PBEsol predicts that the solute Pb on the (111) surface of Cu (Fm-3m) (unreconstructed, with the A step (close-packed, with a square microfacet), on the vicinal (557) surface with terraces 12.4 Å wide, one Pb per 7.6 Å of step, with Pb as an adatom on the terrace, in an fcc hollow) (remark: converged only to about 0.04 eV) has a ΔΦ relative to the clean surface of -0.35 eV.

PBEsol gives the solute element W at the (111)-oriented free surface of cubic Ir (Fm-3m) (surface: vicinal (332) (unreconstructed), step: B (close-packed, triangular microfacet), terrace width: 12.5 Å, coverage: 1 W/8.1 Å of step, configuration: step-attached adatom) (remark: converged only to about 0.04 eV) a ΔΦ relative to the clean surface of -0.30 eV.